Calculated properties

| Compound | Theory | Remark | Reaction enthalpy ΔHr (298 K) [kJ mol⁻¹] |
|---|---|---|---|
| the gas-phase ligand exchange TiCl4 + SiH2Cl2 → TiHCl3 + SiHCl3 | r2SCAN-D4//ωB97X-D3(BJ) | not checked against measurements | 90.3 |